crystal & case & method & remark & mean bond length from Pb to ammonia [Å] & number of hydrogen bonds donated to the outer waters & number of hydrogen bonds accepted from the outer waters \\
\hline
dication [Pb(NH₃)₆]²⁺ in water & pentagonal pyramidal, singlet & B3LYP-D4/C-PCM with 12 explicit outer waters & a species often fell apart among outer waters & 2.711 & 4 & 0.00 \\